First-principles data

According to SOGGA11, a neutral Na monovacancy in monoclinic PtNaCsAs2 (C2/c, #15) (periodic cell with 30 atoms) has a theoretical largest E_g near the Fermi energy of 1.050 eV and a theoretical ε(lowest unoccupied) − ε(highest occupied) of 0.000 eV. At the DD-r2SCANH level, an O dopant on a S site in triclinic SiSSe (P-1, #2) (on 1 of 12 sublattice sites) shows a theoretical largest E_g near the Fermi energy of 4.359 eV and a theoretical ε(lowest unoccupied) − ε(highest occupied) of 4.359 eV.